Compound; System; Theory; Remark; Principal component of A(¹⁷⁷Hf) with the smallest absolute value [MHz]; Principal component of A(¹⁷⁷Hf) with the second-largest magnitude [MHz]; ¹⁷⁷Hf principal hyperfine coupling constant (largest in magnitude) [MHz]
m-hafnium oxide; tungsten at the hafnium position (W_Hf), charge -2, spin 1, about C1 symmetry, nucleus: Hf with 7 O at 2.01 to 2.27 Å, 3.19 Å from the atom with the most spin; HSE06; "hardly checked against measurements for such a metal; this charge is never the stable one; the isotropic part lacks core polarization"; 10.1; 10.5; 11.2